A-La2O3, lanthanum-site titanium, charge +2, spin 1/2, about Cs symmetry, nucleus: La with 7 O at 2.35 to 2.83 Å, 4.98 Å from the atom with the most spin, mean of 2 alike
functional: r2SCAN on HSE06 geometries
remark: the isotropic part lacks core polarization
¹³⁹La isotropic hyperfine coupling constant: 2.66 MHz
axial component T of the ¹³⁹La A-tensor (A∥ = a_iso + 2T): 1.28 MHz